Computed values

PBE run on scheelite-type potassium pertechnetate (I4_1/a, tetragonal) finished: density = 3.05 g/cm³, energy above competing phases = -158 meV/atom, cohesive energy = 5.14 eV/atom